Computed values

LiCdPSe4 [I-4]; BEEF-vdW; hole mass (harmonic mean over directions): 0.876 m_e